PbSbNO$_{2}$ (Ima2, no. 46); r²SCAN; effective mass of electrons: 1.07 m_e
Cd$_{7}$Se$_{6}$Te (R3m, no. 160); HSE06; effective mass of electrons: 0.11 m_e
LuGaO$_{3}$ (R32, no. 155); r2SCAN+D3(BJ)-ATM; effective mass of electrons: 0.34 m_e
MgHgZn$_{2}$Te$_{4}$ (P3m1, no. 156); HSE06; effective mass of electrons: 0.11 m_e
SrCaMo$_{2}$O$_{8}$ (I-4, no. 82); PBEsol+U (remark: doubtful); effective mass of electrons: 2.87 m_e
MgCdSeS (Pc, no. 7); PBEsol+D3(BJ); effective mass of electrons: 0.16 m_e
KTlSeS (Ima2, no. 46); GGA-PBEsol (remark: doubtful); effective mass of electrons: 0.25 m_e
SnHfS4 (R3m); rVV10; effective mass of electrons: 1.07 m_e
Rb$_{2}$PdH$_{6}$ (Fm-3m, no. 225); GGA-PBEsol; effective mass of electrons: 0.71 m_e
YInCu$_{2}$O$_{4}$ (R-3m, no. 166), (1+1) SL; SG4; effective mass of electrons: 0.48 m_e
MgZn$_{3}$STe$_{3}$ (R3m, no. 160); r2SCAN+D3(BJ)-ATM; effective mass of electrons: 0.16 m_e
MgCd$_{4}$O$_{5}$ (I-4, no. 82); r²SCAN; effective mass of electrons: 0.15 m_e
scandium oxysulfide (P-3m1, no. 164); WC; effective mass of electrons: 0.79 m_e
MgHgZn$_{2}$Se$_{4}$ (R3m, no. 160); r2SCAN-L; effective mass of electrons: 0.09 m_e
Ti$_{2}$N$_{2}$O (I4/mmm, no. 139); PBEsol+U (remark: doubtful); effective mass of electrons: 0.38 m_e
Ca$_{3}$NF$_{3}$ (P2$_{1}$/m, no. 11); GLLB-SC; effective mass of electrons: 0.56 m_e
Sr2Al3Ga5S14 (P1); r²SCAN; effective mass of electrons: 0.41 m_e
CsRbHgTe (F-43m, no. 216); TASK; effective mass of electrons: 0.42 m_e
BeInAlSe$_{2}$S$_{2}$ (C2, no. 5); mBEEF; effective mass of electrons: 0.27 m_e
Ca$_{2}$Ga$_{4}$Se$_{5}$S$_{3}$ (P1, no. 1); GGA-PBEsol (remark: doubtful); effective mass of electrons: 0.39 m_e
Zr$_{3}$S$_{2}$Se$_{4}$ (P3m1, no. 156); OFR2; effective mass of electrons: 0.56 m_e
BaPbCl$_{4}$ (P4/mmm, no. 123); r²SCAN; effective mass of electrons: 0.46 m_e
AlB4N5 (I-4m2); HLE17; effective mass of electrons: 0.55 m_e
Ga$_{4}$BAs$_{5}$ (I-4, no. 82); GGA-PBEsol; effective mass of electrons: 0.06 m_e